Simulation summary

- AsOF in P-1, at 8 GPa: PBEsol+D3 volume 12 Å³ per atom
- LiInTe2 in P-3m1, no. 164, under uniaxial strain of -1.5% in the [11-20] direction: HSE lowest optical phonon at the zone centre (negative if imaginary) 82.93 cm⁻¹
- GaScIn2N4 in I4/mmm, no. 139, under 8 GPa pressure: DSH+SOC computed smallest direct gap 3.007 eV
- SrNa2SiS3Se in Cm: GGA-PBEsol (remark: doubtful) mean electron effective mass 0.27 electron masses